First-principles data

r2SCAN+rVV10 gives Al2Mg3Se6 (space group R-3m, #166) a formation energy of -1.25 eV atom⁻¹.
r²SCAN gives LaRe2Si2 (space group Imma) a formation energy of -0.58 eV atom⁻¹.